First-principles data

[DFT-PBE] Co3FeZr2 in P6_3/mmc: highest magnetic moment on any atom = 2.07 μB, μ_0M_s = 0.00 T, magnitude of the spin polarisation of the Fermi-level density of states = 0.0 %, ferromagnetic stabilization energy relative to the lowest competing magnetic order = -4.7 meV per magnetic atom
[r2SCAN+U] Cs3NiO5Si in P1: highest magnetic moment on any atom = 0.79 μB, μ_0M_s = 0.00 T, ferromagnetic stabilization energy relative to the lowest competing magnetic order = -6.8 meV per magnetic atom